{"formula": "ordered Ti0.5Zr0.5N", "sg": "#187", "xc": "MS-PBEl", "near-Fermi-level density of states (DOS, window half-width ≈ 0.2 eV) [states/eV per atom]": 0.284, "mean magnitude of the group velocity on the Fermi surface [10⁵ m/s]": 4.210}
{"formula": "TaSiGe", "sg": "#151", "xc": "MS-PBEl", "near-Fermi-level density of states (DOS, window half-width ≈ 0.2 eV) [states/eV per atom]": 0.347}
{"formula": "MAX-phase V2GaC", "case": "(0001) biaxial strain, ε∥ = +2%, ε⊥ = 0", "xc": "r²SCAN", "near-Fermi-level density of states (DOS, window half-width ≈ 0.2 eV) [states/eV per atom]": 0.574, "strain energy [meV per atom]": 11.95, "half-trace of the in-plane stress tensor (compression negative) [GPa]": 7.875}
{"formula": "NiCo6Ag", "sg": "#123", "case": "at 6 gigapascals", "xc": "optPBE-vdW", "near-Fermi-level density of states (DOS, window half-width ≈ 0.2 eV) [states/eV per atom]": 1.196, "spin polarization near the Fermi level [%]": -76.10, "largest local magnetic moment (spin contribution) [Bohr magnetons]": 1.656}
{"formula": "NbPtIn", "sg": "#189", "xc": "r²SCAN", "near-Fermi-level density of states (DOS, window half-width ≈ 0.2 eV) [states/eV per atom]": 0.745}
{"formula": "PuIr3B2", "sg": "P6/mmm", "case": "+2.4% biaxial strain in the (0001) plane", "xc": "r²SCAN", "near-Fermi-level density of states (DOS, window half-width ≈ 0.2 eV) [states/eV per atom]": 0.360, "spin polarization near the Fermi level [%]": 54.03, "largest local magnetic moment (spin contribution) [Bohr magnetons]": 4.959, "strain energy [meV per atom]": 23.10, "half-trace of the in-plane stress tensor (compression negative) [GPa]": 11.07}
{"formula": "Zr3VIn2C2", "sg": "P3m1", "xc": "vdW-DF3-opt1", "near-Fermi-level density of states (DOS, window half-width ≈ 0.2 eV) [states/eV per atom]": 0.397}
{"formula": "FeIr3", "sg": "P63/mmc", "case": "on the lattice of MoIr3", "xc": "r²SCAN", "remark": "doubtful", "near-Fermi-level density of states (DOS, window half-width ≈ 0.2 eV) [states/eV per atom]": 1.016}
{"formula": "Nb4Ta3Mo2", "sg": "#164", "xc": "r²SCAN+SOC", "remark": "doubtful", "near-Fermi-level density of states (DOS, window half-width ≈ 0.2 eV) [states/eV per atom]": 1.012}
{"formula": "TaW5Mo", "sg": "Fmm2", "case": "-1.5% biaxial strain in the (001) plane", "xc": "HSE", "near-Fermi-level density of states (DOS, window half-width ≈ 0.2 eV) [states/eV per atom]": 0.328, "strain energy [meV per atom]": 11.67, "half-trace of the in-plane stress tensor (compression negative) [GPa]": -8.015}
{"formula": "RhAgNiAl5", "sg": "#156", "xc": "r²SCAN", "near-Fermi-level density of states (DOS, window half-width ≈ 0.2 eV) [states/eV per atom]": 0.224}
{"formula": "TiTa7", "sg": "P4/mmm", "case": "+2% uniaxial strain along [001], other dimensions held", "xc": "GGA-PBEsol", "near-Fermi-level density of states (DOS, window half-width ≈ 0.2 eV) [states/eV per atom]": 1.569, "strain energy [meV per atom]": 5.408, "applied uniaxial stress (σ > 0 for tension) [GPa]": 4.808}
{"formula": "Ta2IrAl5", "sg": "#12", "case": "+1.2% uniaxial deformation along [010]", "xc": "TASK", "near-Fermi-level density of states (DOS, window half-width ≈ 0.2 eV) [states/eV per atom]": 0.432}
{"formula": "In2GaP2As", "sg": "#71", "case": "at 5 gigapascals", "xc": "MS2", "near-Fermi-level density of states (DOS, window half-width ≈ 0.2 eV) [states/eV per atom]": 0.476}
{"formula": "NbPt6Sn", "sg": "#123", "xc": "GGA-PBEsol", "near-Fermi-level density of states (DOS, window half-width ≈ 0.2 eV) [states/eV per atom]": 0.657, "Hill shear modulus [GPa]": 77.08, "Hill Young's modulus EH [GPa]": 209.2, "elastic constant C11 [GPa]": 348.8, "elastic constant C12 [GPa]": 200.8, "elastic constant C13 [GPa]": 192.3}
{"formula": "Ru7Pt", "sg": "#42", "xc": "r²SCAN", "near-Fermi-level density of states (DOS, window half-width ≈ 0.2 eV) [states/eV per atom]": 0.848}
{"formula": "EuGe2-type BaSi2", "case": "-1.6% uniaxial deformation along [11-20]", "xc": "HSE", "near-Fermi-level density of states (DOS, window half-width ≈ 0.2 eV) [states/eV per atom]": 0.207, "mean magnitude of the group velocity on the Fermi surface [10⁵ m/s]": 6.703}
{"formula": "V4AuAsO2", "sg": "#187", "case": "keeping the Ti4AuAsO2 lattice", "xc": "GGA-PBEsol", "near-Fermi-level density of states (DOS, window half-width ≈ 0.2 eV) [states/eV per atom]": 1.133}
{"formula": "ScBN2", "sg": "#11", "xc": "rev-vdW-DF2", "near-Fermi-level density of states (DOS, window half-width ≈ 0.2 eV) [states/eV per atom]": 0.370}
{"formula": "Y2CoNi4Si3", "sg": "P-4m2", "case": "+2% uniaxial strain along [100]", "xc": "SOGGA", "near-Fermi-level density of states (DOS, window half-width ≈ 0.2 eV) [states/eV per atom]": 0.814, "spin polarization near the Fermi level [%]": -20.52, "largest local magnetic moment (spin contribution) [Bohr magnetons]": 1.545, "strain energy [meV per atom]": 2.850, "applied uniaxial stress (σ > 0 for tension) [GPa]": 3.319}
{"formula": "Y3Ni2Ag3", "sg": "#189", "case": "(0001) biaxial strain, ε = +1%", "xc": "MS1", "remark": "doubtful: the average over energy may be far from the value at the Fermi level itself, and can even change the other way", "near-Fermi-level density of states (DOS, window half-width ≈ 0.2 eV) [states/eV per atom]": 0.712}
{"formula": "KScRu2O6", "sg": "#123", "case": "at 12 gigapascals", "xc": "r²SCAN+rVV10", "near-Fermi-level density of states (DOS, window half-width ≈ 0.2 eV) [states/eV per atom]": 0.498}
{"formula": "MnAl", "sg": "#123", "case": "-0.75% uniaxial deformation along [001]", "xc": "MS-PBEl", "near-Fermi-level density of states (DOS, window half-width ≈ 0.2 eV) [states/eV per atom]": 0.498, "mean magnitude of the group velocity on the Fermi surface [10⁵ m/s]": 5.059, "spin polarization near the Fermi level [%]": -41.79, "largest local magnetic moment (spin contribution) [Bohr magnetons]": 2.571, "strain energy [meV per atom]": 0.565, "applied uniaxial stress (σ > 0 for tension) [GPa]": -1.135, "measured": "unstrained MnAl (τ, P4/mmm): ordered moment = 1.94 μB (for Mn)"}
{"formula": "Nb7Pt", "sg": "#139", "case": "keeping the V7Pt lattice", "xc": "SOGGA11", "near-Fermi-level density of states (DOS, window half-width ≈ 0.2 eV) [states/eV per atom]": 0.674}
{"formula": "ordered In0.5Al0.5Se", "sg": "#123", "case": "keeping the InSbSe2 lattice", "xc": "r²SCAN", "near-Fermi-level density of states (DOS, window half-width ≈ 0.2 eV) [states/eV per atom]": 0.493, "mean magnitude of the group velocity on the Fermi surface [10⁵ m/s]": 7.582}
{"formula": "Ge3Pb4C3", "sg": "R3m", "xc": "r²SCAN", "near-Fermi-level density of states (DOS, window half-width ≈ 0.2 eV) [states/eV per atom]": 0.344}
{"formula": "CoCuAl", "sg": "#107", "xc": "DFT-LDA", "near-Fermi-level density of states (DOS, window half-width ≈ 0.2 eV) [states/eV per atom]": 0.508, "mean magnitude of the group velocity on the Fermi surface [10⁵ m/s]": 3.681}
{"formula": "CoNi3Al4", "sg": "#47", "case": "(100) biaxial strain, ε = +1%", "xc": "GGA-PBEsol", "near-Fermi-level density of states (DOS, window half-width ≈ 0.2 eV) [states/eV per atom]": 0.482, "strain energy [meV per atom]": 0.891, "half-trace of the in-plane stress tensor (compression negative) [GPa]": 1.772}
{"formula": "Nb4Ru5Ag", "sg": "#12", "xc": "GGA-PBEsol", "near-Fermi-level density of states (DOS, window half-width ≈ 0.2 eV) [states/eV per atom]": 0.628, "Hill shear modulus [GPa]": 81.84, "Hill Young's modulus EH [GPa]": 220.2, "ν (Hill average)": 0.345, "longitudinal wave velocity of the polycrystalline aggregate [km/s]": 5.716, "shear sound speed (polycrystalline) [km/s]": 2.779}
{"formula": "Au3TaTe4", "sg": "#111", "xc": "optB88-vdW", "near-Fermi-level density of states (DOS, window half-width ≈ 0.2 eV) [states/eV per atom]": 0.098}
{"formula": "BiI", "sg": "Pm-3m", "xc": "LDA (VWN)", "near-Fermi-level density of states (DOS, window half-width ≈ 0.2 eV) [states/eV per atom]": 0.853, "mean magnitude of the group velocity on the Fermi surface [10⁵ m/s]": 7.541}
{"formula": "Ru3RhCo6", "sg": "P3m1", "xc": "r²SCAN", "near-Fermi-level density of states (DOS, window half-width ≈ 0.2 eV) [states/eV per atom]": 0.918, "spin polarization near the Fermi level [%]": -23.16, "largest local magnetic moment (spin contribution) [Bohr magnetons]": 1.938}